| Compound | Symmetry | System | Theory | Remark | Result |
|---|---|---|---|---|---|
| O5 Y2 Zr1 | Pnma | conduction electrons | HSE06+SOC | - | thermoelectric power at 300 K and a carrier density of 1e+21 cm⁻³ -24 μV K⁻¹ |
| Mg2 P3 Sr2 | C2/m | conduction electrons | r²SCAN+SOC | The undoped crystal's own electrons and holes change the coefficient by 10 μV/K or more up to 10¹⁹ per cm³ at 900 K, and the second set's often at heavier doping and lower temperature too. Those values hang on the gap, and on giving electrons and holes the same relaxation time. r2SCAN usually makes a gap too narrow. HSE06 gives these bands a gap of 1.10 eV | thermoelectric power at 300 K and a carrier density of 1e+21 cm⁻³ -9 μV K⁻¹ |
| gallium sesquisulfide | R-3m | holes in the valence band | HSE06+SOC | - | thermoelectric power at 300 K and a carrier density of 1e+18 cm⁻³ 668 μV K⁻¹; thermoelectric power at 300 K and a carrier density of 1e+19 cm⁻³ 470 μV K⁻¹; thermoelectric power at 300 K and a carrier density of 1e+20 cm⁻³ 273 μV K⁻¹; thermoelectric power at 300 K and a carrier density of 1e+21 cm⁻³ 102 μV K⁻¹ |
| Ca1 O10 S3 | P2_1/c | conduction electrons | r²SCAN+SOC | - | thermoelectric power at 300 K and a carrier density of 1e+21 cm⁻³ -5 μV K⁻¹ |
| YZnGe | P63/mmc | electrons | HSE06+SOC | - | thermoelectric power at 300 K and a carrier density of 1e+18 cm⁻³ -8 μV K⁻¹; thermoelectric power at 300 K and a carrier density of 1e+19 cm⁻³ -8 μV K⁻¹; thermoelectric power at 300 K and a carrier density of 1e+20 cm⁻³ -8 μV K⁻¹; thermoelectric power at 300 K and a carrier density of 1e+21 cm⁻³ -6 μV K⁻¹ |
| Ba2ZnZrS5 | Cmc21 | holes | HSE06+SOC | - | thermoelectric power at 300 K and a carrier density of 1e+21 cm⁻³ 61 μV K⁻¹ |
| Sr2Zn2As3 | C2/m | electrons | HSE06+SOC | - | thermoelectric power at 300 K and a carrier density of 1e+21 cm⁻³ -8 μV K⁻¹ |
| ZnS | P3m1 | holes | HSE06+SOC | - | thermoelectric power at 300 K and a carrier density of 1e+18 cm⁻³ 542 μV K⁻¹; thermoelectric power at 300 K and a carrier density of 1e+19 cm⁻³ 348 μV K⁻¹; thermoelectric power at 300 K and a carrier density of 1e+21 cm⁻³ 60 μV K⁻¹ |
| Cs1 La1 Te3 Zn1 | Cmcm | conduction electrons | HSE06+SOC | - | thermoelectric power at 300 K and a carrier density of 1e+21 cm⁻³ -30 μV K⁻¹ |
| Ca6 O8 Sn1 | Fm-3m | holes in the valence band | HSE06+SOC | - | thermoelectric power at 300 K and a carrier density of 1e+18 cm⁻³ 781 μV K⁻¹; thermoelectric power at 300 K and a carrier density of 1e+19 cm⁻³ 583 μV K⁻¹; thermoelectric power at 300 K and a carrier density of 1e+20 cm⁻³ 386 μV K⁻¹; thermoelectric power at 300 K and a carrier density of 1e+21 cm⁻³ 198 μV K⁻¹ |
| Nb1 Ni1 Te5 | Cmcm | conduction electrons | r²SCAN+SOC | The undoped crystal's own electrons and holes change the coefficient by 10 μV/K or more up to 10²⁰ per cm³ at 300 K, up to 10²⁰ at 600 K and up to 10²¹ at 900 K, and the second set's often at heavier doping and lower temperature too. Those values hang on the overlap, and on giving electrons and holes the same relaxation time. r2SCAN can close a real gap. HSE06 gives these bands no gap | thermoelectric power at 300 K and a carrier density of 1e+18 cm⁻³ -1 μV K⁻¹; thermoelectric power at 300 K and a carrier density of 1e+19 cm⁻³ -1 μV K⁻¹; thermoelectric power at 300 K and a carrier density of 1e+21 cm⁻³ 1 μV K⁻¹ |
| Bi1 Se3 Te1 | P2_1/m | holes in the valence band | HSE06+SOC | - | thermoelectric power at 300 K and a carrier density of 1e+18 cm⁻³ 1 μV K⁻¹; thermoelectric power at 300 K and a carrier density of 1e+19 cm⁻³ 1 μV K⁻¹; thermoelectric power at 300 K and a carrier density of 1e+20 cm⁻³ 1 μV K⁻¹; thermoelectric power at 300 K and a carrier density of 1e+21 cm⁻³ 5 μV K⁻¹ |
| Ag2 Mg1 O4 | I4_1/a | holes in the valence band | HSE06+SOC | - | thermoelectric power at 300 K and a carrier density of 1e+18 cm⁻³ 704 μV K⁻¹; thermoelectric power at 300 K and a carrier density of 1e+19 cm⁻³ 506 μV K⁻¹; thermoelectric power at 300 K and a carrier density of 1e+20 cm⁻³ 311 μV K⁻¹; thermoelectric power at 300 K and a carrier density of 1e+21 cm⁻³ 143 μV K⁻¹ |
| ordered GaSe0.75S0.25 | P6_3mc | holes in the valence band | HSE06+SOC | - | thermoelectric power at 300 K and a carrier density of 1e+19 cm⁻³ 258 μV K⁻¹; thermoelectric power at 300 K and a carrier density of 1e+21 cm⁻³ 19 μV K⁻¹ |
| As1 B2 Ir5 Mg2 | P4/mbm | holes in the valence band | r²SCAN+SOC | The undoped crystal's own electrons and holes change the coefficient by 10 μV/K or more up to 10²¹ per cm³ at 300 K, up to 10²¹ at 600 K and up to 10²¹ at 900 K, and the second set's often at heavier doping and lower temperature too. Those values, of which some even have their sign reversed, hang on the overlap, and on giving electrons and holes the same relaxation time. r2SCAN can close a real gap | thermoelectric power at 300 K and a carrier density of 1e+21 cm⁻³ -2 μV K⁻¹ |
| Au1 Cl1 Te2 | Cmcm | holes in the valence band | r²SCAN+SOC | The undoped crystal's own electrons and holes change the coefficient by 10 μV/K or more up to 10²⁰ per cm³ at 300 K, up to 10²⁰ at 600 K and up to 10²⁰ at 900 K, and the second set's often at heavier doping and lower temperature too. Those values, of which some even have their sign reversed, hang on the overlap, and on giving electrons and holes the same relaxation time. r2SCAN can close a real gap. HSE06 gives these bands no gap | thermoelectric power at 300 K and a carrier density of 1e+20 cm⁻³ 8 μV K⁻¹ |